Simulation summary

crystal & symmetry & system & method & remark & result & experimental value \\
\hline
Al$_{2}$Cu & I4/mcm & point defect V$_\text{Al}$ & PBEsol & the same calculation in r2SCAN missed its lab check on diffusion in compounds & effective defect formation energy in the stoichiometric compound at 300 °C 1.35 eV & - \\
(0001) surface of β-Si$_{3}$N$_{4}$ bearing 6.0 NH$_{2}$ and 6.0 NH per square nanometer & - & band of the Si-N stretch of NH2 bonded to Si (mixed with the motion of the slab's own bonds; 3 modes per cell) at the reacting site before the step N-H* + Hf(OMe)4 → N-Hf(OMe)3* + MeOH, simulation cell of 1.5 nm² & rev-vdW-DF2 & such values missed their lab check in r2SCAN+rVV10 & harmonic freq. (intensity-weighted avg.) 811 cm⁻¹ & - \\
Br_Si defect in the topmost plane of the Si-terminated (10$\bar{1}$2) surface of NbSi$_{2}$ & - & Br displaced from the lattice site after relaxation & r2SCAN+rVV10 on rescaled rev-vdW-DF2 geometries & the same calculation in rev-vdW-DF2 missed its lab check on pure metals & substitutional formation energy E$_{f}$ (μ_Br from gaseous HBr minus 1/2 H$_{2}$, μ_Si from bulk solid Si) -1.23 eV; energy of segregation from the corresponding site 4.1 Å deep to this site (negative if favorable) -4.22 eV & - \\
amorphous InGaZnO4 (cooled at 3 K/ps) & - & O atom (bonded to 2 In, 1 Ga and 1 Zn at 1.85 to 2.31 Å), defect-free, quenched sample 4 & LAK on r2SCAN geometries & such values missed their lab check; a learned potential made the glass & ¹⁷O quadrupolar coupling constant C_Q 2.48 MHz & - \\
SiH2(NEt2)2 adsorbed on α-cristobalite SiO2(101) with 4.9 single silanols per nm² & - & non-dissociative adsorption, θ = 0.61 nm⁻² & r2SCAN+rVV10 & this method missed its lab check & E$_{ad}$ (negative values indicate attraction to the surface) -1.04 eV & - \\
aqueous cleavage of the Ge-H bond of GeH(GeH3)2-H (a cluster model of germanium) by HF2⁻ with NH4⁺ & - & explicit solvation by 3 extra waters, 1 molar etchant in preassociated form, direct channel, not via an adduct & ωB97M-V/C-PCM//B3LYP-D4 & this method missed its lab check & relative Gibbs energy of the pre-reactive complex (25 °C, separated reactants as zero) 45.1 kJ mol⁻¹; Gibbs energy of the transition state relative to the separated reactants (2 Ge-F bonds form, Ge-H breaks and H transfer, 25 °C) 146.0 kJ/mol; relative Gibbs energy of the post-reaction complex (25 °C, separated reactants as zero) 26.3 kJ mol⁻¹ & - \\
amorphous Al2O3 with 7.2 OH per nm² & - & reaction [C3H4F3S]* + MoO2Cl2 → Cl* + [C3H4F3S]MoO2Cl at a full inhibitor layer of CF3C2H4SH (bound by CF3C2H4SH + OH* → C3H4SF3* + H2O; 2.7 per nm²), less one molecule per cell,, 1.11 nm² cell & r2SCAN+rVV10 & an unconfirmed saddle; one patch of a glass that a learned potential made; other bonds change too; the slab has a lower form & r‡(Mo–S) for the reacting atoms 2.35 Å; r‡(Cl–Al) for the reacting atoms 2.97 Å; r‡(Mo–Cl) for the reacting atoms 2.71 Å; r‡(S–Al) for the reacting atoms 3.74 Å & - \\
a-Ga$_{2}$O$_{3}$ with interstitial H & - & charge -1 (hydroxyl), O–Ga bond lengths 1.89 and 1.96 Å, H to next O 1.76 Å & r²SCAN & a learned potential made the glass; this method's wavenumbers just missed their lab check & calculated harmonic O-H stretch frequency 3410 cm⁻¹; length of the O–H bond 0.980 Å; net Bader charge of H 0.61 e & - \\
the gas-phase dissociative electron attachment e⁻ + LaCl2 → LaCl⁻ + Cl & - & - & CCSD(T)//ωB97X-D3(BJ) & not checked against measurements & 0 K thermochemical threshold energy 4.04 eV & - \\
zinc blende Si$_{0.5}$Ge$_{0.5}$ & - & point defect B$_\text{i}$, an ordered alloy, charge +1, C3v symmetry, local vibrational mode: the highest of 3 found about its light atoms & RPBE at r2SCAN's lattice & the structure may be metastable in r2SCAN; further local modes may be missing & harmonic frequency calculated in the 64-atom host supercell with one k-point 662 cm⁻¹ & - \\
bond scission in adsorbed AlH(N(CH$_{3}$)$_{2}$) giving the adsorbates Al(N(CH$_{3}$)$_{2}$) and H on IrAl(110) with mixed Al/Ir termination & - & - & r2SCAN+rVV10//rev-vdW-DF2 & this method puts whole depositions too far uphill; a bond is so stretched that an adsorbate may be little more than its pieces & Δ$_{r}$E for separately adsorbed species -0.08 eV & - \\
EtCpH adsorbed on the Ir(111) surface & - & EtCpH: 1-ethylcyclopentadiene & optB88-vdW//rev-vdW-DF2 & the same calculation in rev-vdW-DF2 missed its lab check & adsorption energy, with more negative values meaning stronger binding -2.46 eV; formation energy with CH$_{4}$(g) and H$_{2}$(g) as reference states 4.62 eV & - \\
Cu (4 6 5) & Fm$\bar{3}$m & stepped surface with (111) terraces, unreconstructed & RPBE on rescaled PBEsol geometries & not checked against measurements & electron work function 4.4 eV & Cu (Fm-3m): work function = 4.7 eV (approximate value, photoelectric) \\
Al(C$_{2}$H$_{5}$)Cl* fragmentation step giving AlCl* + C$_{2}$H$_{5}$* on an Al$_{3}$Sc(111) slab with an Al/Sc mixed termination & - & - & optB88-vdW//rev-vdW-DF2 & the same calculation in rev-vdW-DF2 missed its lab check & activation energy from the adsorbed reactant 1.15 eV & - \\
gaseous AlMe(OSiH3) & - & name: methyl(siloxo)aluminium & binary-encounter-Bethe (BEB) theory on Hartree-Fock orbitals with an ωB97M-V threshold & not checked against measurements & total EI cross section (50 eV) 11.0 Å²; total EI cross section (70 eV) 11.4 Å²; total EI cross section (100 eV) 10.9 Å²; total EI cross section (200 eV) 8.40 Å²; total EI cross section (500 eV) 4.83 Å²; total EI cross section (1000 eV) 2.90 Å² & - \\
a-Ta$_{2}$O$_{5}$ with a surface OH coverage of 4.7 per nm² & - & reaction O-H* + HfCl4 → O-HfCl3* + HCl at a full inhibitor layer of bis(dimethylamino)dimethylsilane (bound by SiMe2(NMe2)2 + H* → SiC4H12N* + C2H7N; 3.1 per nm²), supercell area of 1.27 nm² & HSE06-D3(BJ)//r2SCAN+rVV10 & not checked against measurements; an unconfirmed saddle; one patch of a glass that a learned potential made; the slab has a lower form & energy of the transition state with respect to the separated reactants 0.80 eV; activation energy from the adsorbed state 1.33 eV; shift of the transition-state energy by the inhibitor, inhibited less uninhibited surface, each at its best site 2.36 eV & - \\
zero-bias MIM junction of FE HfO$_{2}$(001) (Pca2_1) with Rh(111) on both sides & - & 8 cation layers thick, fcc Rh strained to match the film, abrupt interfaces, single domain, polarization referenced to cubic fluorite & PBEsol with a finer k-mesh on r2SCAN+rVV10 geometries & the same calculation in r2SCAN+rVV10 missed its lab check; the electrode is strained by up to 5.8%; includes any change in the interface's bonding & Φ$_{n}$(P away from electrode) − Φ$_{n}$(P toward electrode) -0.38 eV & - \\
the gas-phase dissociation InH2(NEtMe) → InH(NEtMe) + H & - & - & ωB97M-V//ωB97X-D3(BJ) & not checked against measurements & dissociation energy at 0 K 3.07 eV & - \\
SiMe4 adsorbed on hydroxylated monoclinic HfO2(-111), with 2.3 terminal OH and 2.3 bridging OH per nm² & - & non-dissociative adsorption, θ = 0.76 nm⁻² & r2SCAN+rVV10 & - & adsorbate charge state from Bader charge analysis (net charge, electron gain negative) 0.02 e; adsorbate-induced shift of the vacuum level -0.30 eV & - \\
amorphous In-Ga-Zn oxide (In:Ga:Zn = 2:3:1) & - & O atom (bonded to 1 In, 1 Ga and 1 Zn; 3.45 Å from the defect) at interstitial H (charge -1; as H on metal; nearest metals Zn at 1.6 Å, Ga at 2.6 Å, Ga at 2.7 Å, Ga at 3.1 Å and Ga at 3.1 Å) & LAK on r2SCAN geometries & such values missed their lab check; a learned potential made the glass; usually not the lowest form at this charge; the sign means little, as η is near 1 & ¹⁷O quadrupolar coupling constant C_Q -4.38 MHz & - \\
amorphous InGaZnO_x (In/Ga/Zn molar ratio 1/3/2) & - & Ga atom (bonded to 4 O; 3.87 Å from the defect) at an O vacancy holding two H (charge 0; as two H on metals; the missing O was bonded to 2 In and 1 Ga; nearest metals In at 1.8 Å, Ga at 1.8 Å, In at 2.3 Å, Ga at 3.1 Å and Ga at 3.2 Å) & HSE06 on r2SCAN geometries & such values missed their lab check; a learned potential made the glass; the sign means little, as η is near 1 & ⁷¹Ga QCC (C_Q) -19.9 MHz & - \\
cubic zinc-blende AlN with 25% of the cations substituted by Zn and 12.5% by V & - & cell and ions relaxed to zero stress, single Al$_{30}$Zn$_{12}$V$_{6}$N$_{48}$ SQS cell & HSE06 on r2SCAN+rVV10 geometries & not checked against measurements & ΔE relative to wurtzite 39.1 meV per formula unit & - \\
diamond cubic Si & Fd-3m & Ag on Si's site, charge 0, spin 1/2, about Cs symmetry, nucleus: Si with 3 Si at 2.32 to 2.34 Å and 1 Ag at 2.45 Å, 4.0 Å from the atom with the most spin & HSE06 & not the lowest state that a search found; not HSE06's ground state; may be spin-contaminated; sensitive to the k-mesh; rough, as it's sensitive to the k-mesh; the isotropic part lacks core polarization & ²⁹Si HFC A$_{xx}$ (principal value of smallest magnitude) -75.2 MHz; ²⁹Si A-tensor principal component of second-largest magnitude -77.3 MHz; largest-magnitude principal component of A(²⁹Si) -160 MHz & - \\
cyclo[CH(SiCl$_{2}$)CHCHCHCH]* -> (Cp)* + SiCl$_{2}$* on Ni/Si-terminated NiSi(111) & - & - & harmonic transition-state theory on optB88-vdW//rev-vdW-DF2 & the same calculation in rev-vdW-DF2 missed its lab check on barriers; the barrier may be too low, as DFT didn't follow the whole path & log₁₀ of the forward rate constant k$_{f}$ (s⁻¹) at 200 °C 8.3; log₁₀ of the forward rate constant k$_{f}$ (s⁻¹) at 300 °C 9.2; log₁₀ of the forward rate constant k$_{f}$ (s⁻¹) at 400 °C 9.8; lg(k$_{rev}$/s⁻¹) at 300 °C, site-normalised, unit coverages 6.0 & - \\
aqueous-phase Si–C bond cleavage by H2O in Si(OH)$_{3}$-CH(SiH$_{3}$)$_{2}$ (SiC or SiCO cluster model) & - & associative reaction in pure water with 3 more waters included explicitly & PBE0-D3(BJ)/SMD//B3LYP-D4 & this method missed its lab check & free energy of activation ΔG$_{act}$ (25 °C, max. rise from reactants or any prior minimum) 145.5 kJ mol⁻¹; log10 of the reaction rate per bond in 1/s from the Eyring equation for pure water at 25 °C -12.7 & - \\
one HF molecule on free-standing monolayer 1H-WSe2 with two Se vacancies, one in each face and as close as they can be & - & - & rev-vdW-DF2 on r2SCAN+rVV10 geometries & r2SCAN+rVV10 missed its lab check on the few such cases measured; one such state, which may not be the lowest & energy relative to the free gas (dissociated and chemisorbed) -0.60 eV & - \\
amorphous Si$_{44}$O$_{66}$ (SiOₓ, x = 1.5) & - & reaction Si-O + HF → Si-F + H-O of one molecule with one Si-O bond, one bond chosen as representative, 1.64 Å long, coordination 4 O at the attacked Si and 2 Si at the leaving O, angle at that O 124° & r2SCAN+rVV10 & the glass is a bond-switching model; the highest of 2 saddles & zero-point energy correction to the transition-state energy relative to the free gas and the empty glass -0.02 eV & - \\
SiIN(CH$_{3}$)$_{2}$(ads) → N(CH$_{3}$)$_{2}$(ads) + SiI(ads) on hexagonal MoSi$_{2}$(10$\bar{1}$1) (Si termination) & - & - & RPBE//rev-vdW-DF2 & not checked against measurements & Δ$_{r}$E for separately adsorbed species -0.28 eV & - \\
aqueous cleavage of the Si-O bond of Si(OSi(OH)3)2(OH)-OSi(OH)3 (a cluster model of SiO2) by OH⁻ & - & microsolvated by 3 extra waters, 1 mol/L etchant, associative route & ωB97M-V/SMD//B3LYP-D4 & this method missed its lab check & relative Gibbs energy of the pre-reactive complex (25 °C, separated reactants as zero) -45.3 kJ mol⁻¹; ΔG(INT1, adduct) at 25 °C relative to separated reactants 16.9 kJ mol⁻¹; ΔG of the second intermediate vs. separated reactants (adduct, 25 °C) -2.7 kJ mol⁻¹; G$_{rel}$ of the 3rd TS (Si-O bond-breaking step, T = 25 °C, zero at isolated reactants) 17.5 kJ mol⁻¹; relative Gibbs energy of the post-reaction complex (25 °C, separated reactants as zero) -25.7 kJ mol⁻¹ & - \\
gas-phase reaction SiF3N(CH3)2 → SiF3NCH3 + CH3 & - & - & ωB97M(2)//PBE0-D3(BJ) & - & enthalpy change for the reaction at 298 K 379.4 kJ mol⁻¹ & - \\
α-GaN & - & V$_\text{N}$-Mg$_\text{Ga}$ complex, charge +1, spin 1/2, about Cs symmetry, nucleus: Ga with 3 N at 1.89 Å, 3.55 Å from the atom with the most spin & PBEsol on HSE06 geometries & this charge is never the stable one; the isotropic part lacks core polarization & ⁶⁹Ga isotropic hyperfine coupling 22.8 MHz; b(⁶⁹Ga) (axial hf term, A∥ = a + 2b) 22.6 MHz & - \\
RhSi & P2$_{1}$3 & point defect Si$_\text{Rh}$ & RPBE + dilute-defect thermodynamics & not checked against measurements & effective formation energy at 300 °C in the stoichiometric crystal 3.36 eV; apparent activation energy of defect formation at 300 °C for a 0.2 at.% Rh excess 5.37 eV; apparent activation energy of defect formation at 300 °C for a 0.2 at.% Si excess 1.32 eV & - \\